First-principles data

Compound, Space group, Case, Functional, Lattice constant a [Å], Lattice constant b [Å], Lattice constant c [Å], Density [g/cm³], Mean distance to the nearest neighbour [Å]
monoclinic CoPdTi2Si4, Pm, at 3 GPa, GGA-PBEsol, 4.688, 3.688, 6.197, 5.793, 2.384